N12 run on barium strontium silver phosphide BaSrAg2P2 (No. 164), (0001) plane strained biaxially by -2.4% finished: frequency of the lowest Γ-point optical mode (negative values denote imaginary frequencies) = 83.93 cm⁻¹
HSE06 run on intermetallic IrAgCu2 (No. 123), under an applied pressure of 5 GPa finished: frequency of the lowest Γ-point optical mode (negative values denote imaginary frequencies) = 89.19 cm⁻¹